First-principles data

* S2Cl4O3 in P1: the learned potential PET-MAD, at its own relaxed structure and not DFT's volume, as a learned potential alone relaxes it 23.02 Å³ per atom, formation energy, as a learned potential alone relaxes it -0.670 eV per atom, energy above rivals, as a learned potential alone relaxes it 75 meV per atom
* Sr3Ag2Zn4Ga6 in I4/mmm: the learned potential PET-MAD, at its own relaxed structure and not DFT's volume, as a learned potential alone relaxes it 20.57 Å³ per atom, formation energy, as a learned potential alone relaxes it -0.406 eV per atom, energy above rivals, as a learned potential alone relaxes it 6 meV per atom
* sodium manganese trifluoride in Fdd2: a learned potential, which relaxed it where DFT didn't volume, as a learned potential alone relaxes it 14.16 Å³ per atom, formation energy, as a learned potential alone relaxes it -2.932 eV per atom, energy above rivals, as a learned potential alone relaxes it 68 meV per atom
* Zn4Cu2Ho in I4/mmm: the learned potential PET-OMat, at its own relaxed structure and not DFT's volume, as a learned potential alone relaxes it 15.47 Å³ per atom, formation energy, as a learned potential alone relaxes it -0.237 eV per atom, energy above rivals, as a learned potential alone relaxes it 44 meV per atom
* CsPd3Bi4Se in P6/mmm: the learned potential PET-MAD, at its own relaxed structure and not DFT's volume, as a learned potential alone relaxes it 28.98 Å³ per atom, formation energy, as a learned potential alone relaxes it -0.277 eV per atom, energy above rivals, as a learned potential alone relaxes it 231 meV per atom
* CsPd2Br5 in C2/c: a learned potential, which relaxed it where DFT didn't volume, as a learned potential alone relaxes it 29.68 Å³ per atom, formation energy, as a learned potential alone relaxes it -0.765 eV per atom, energy above rivals, as a learned potential alone relaxes it 64 meV per atom
* Ga4K2O7 in P-31m: the learned potential PET-MAD, at its own relaxed structure and not DFT's volume, as a learned potential alone relaxes it 11.89 Å³ per atom, formation energy, as a learned potential alone relaxes it -2.077 eV per atom, energy above rivals, as a learned potential alone relaxes it -9 meV per atom
* PbVO3 in I213: a learned potential, which relaxed it where DFT didn't volume, as a learned potential alone relaxes it 13.64 Å³ per atom, formation energy, as a learned potential alone relaxes it -1.788 eV per atom, energy above rivals, as a learned potential alone relaxes it 238 meV per atom
* NaNi3As2 in C2/m: the learned potential PET-OMATPES, at its own relaxed structure and not DFT's volume, as a learned potential alone relaxes it 15.39 Å³ per atom, formation energy, as a learned potential alone relaxes it -0.343 eV per atom, energy above rivals, as a learned potential alone relaxes it 33 meV per atom
* NiAl2 in P6422: a learned potential, which relaxed it where DFT didn't volume, as a learned potential alone relaxes it 13.39 Å³ per atom, formation energy, as a learned potential alone relaxes it -0.334 eV per atom, energy above rivals, as a learned potential alone relaxes it 196 meV per atom
* MnLi2F4 in C2/m: a learned potential, which relaxed it where DFT didn't volume, as a learned potential alone relaxes it 10.62 Å³ per atom, formation energy, as a learned potential alone relaxes it -3.091 eV per atom, energy above rivals, as a learned potential alone relaxes it 30 meV per atom
* Pb4P2S9 in P1: a learned potential, which relaxed it where DFT didn't volume, as a learned potential alone relaxes it 25.55 Å³ per atom, formation energy, as a learned potential alone relaxes it -0.376 eV per atom, energy above rivals, as a learned potential alone relaxes it 90 meV per atom
* KRh2In4 in P4/mmm: the learned potential PET-MAD, at its own relaxed structure and not DFT's volume, as a learned potential alone relaxes it 26.10 Å³ per atom, formation energy, as a learned potential alone relaxes it -0.296 eV per atom, energy above rivals, as a learned potential alone relaxes it 129 meV per atom
* MnSr4O5 in P-3m1: a learned potential, which relaxed it where DFT didn't volume, as a learned potential alone relaxes it 16.55 Å³ per atom, formation energy, as a learned potential alone relaxes it -2.736 eV per atom, energy above rivals, as a learned potential alone relaxes it 119 meV per atom
* vanadium antimonate in C2/c: a learned potential, which relaxed it where DFT didn't volume, as a learned potential alone relaxes it 13.25 Å³ per atom, formation energy, as a learned potential alone relaxes it -1.971 eV per atom, energy above rivals, as a learned potential alone relaxes it 136 meV per atom
* SrGeRuO5 in C2/c: a learned potential, which relaxed it where DFT didn't volume, as a learned potential alone relaxes it 12.60 Å³ per atom, formation energy, as a learned potential alone relaxes it -2.041 eV per atom, energy above rivals, as a learned potential alone relaxes it 36 meV per atom
* Zr3CrO9 in P-3: a learned potential, which relaxed it where DFT didn't volume, as a learned potential alone relaxes it 14.10 Å³ per atom, formation energy, as a learned potential alone relaxes it -3.063 eV per atom, energy above rivals, as a learned potential alone relaxes it 38 meV per atom
* LiH3CO4 in P1: a learned potential, which relaxed it where DFT didn't volume, as a learned potential alone relaxes it 8.34 Å³ per atom
* NiSc2LiSi2 in P-62m: the learned potential PET-OMATPES, at its own relaxed structure and not DFT's volume, as a learned potential alone relaxes it 15.92 Å³ per atom, formation energy, as a learned potential alone relaxes it -0.717 eV per atom, energy above rivals, as a learned potential alone relaxes it 37 meV per atom
* RuSrKO4 in P4/nmm: a learned potential, which relaxed it where DFT didn't volume, as a learned potential alone relaxes it 13.87 Å³ per atom, formation energy, as a learned potential alone relaxes it -1.869 eV per atom, energy above rivals, as a learned potential alone relaxes it 3 meV per atom
* NbTiN3 in Pmm2: a learned potential, which relaxed it where DFT didn't volume, as a learned potential alone relaxes it 9.83 Å³ per atom, formation energy, as a learned potential alone relaxes it -0.950 eV per atom, energy above rivals, as a learned potential alone relaxes it 299 meV per atom
* Cs2V2O5 in I213: a learned potential, which relaxed it where DFT didn't volume, as a learned potential alone relaxes it 20.16 Å³ per atom, formation energy, as a learned potential alone relaxes it -2.308 eV per atom, energy above rivals, as a learned potential alone relaxes it 148 meV per atom
* thallium(I) selenite in Cm: a learned potential, which relaxed it where DFT didn't volume, as a learned potential alone relaxes it 19.83 Å³ per atom, formation energy, as a learned potential alone relaxes it -0.903 eV per atom, energy above rivals, as a learned potential alone relaxes it 9 meV per atom
* CoPaAsH2 in P-6m2: the learned potential PET-OMATPES, at its own relaxed structure and not DFT's volume, as a learned potential alone relaxes it 11.63 Å³ per atom, formation energy, as a learned potential alone relaxes it -0.529 eV per atom, energy above rivals, as a learned potential alone relaxes it 45 meV per atom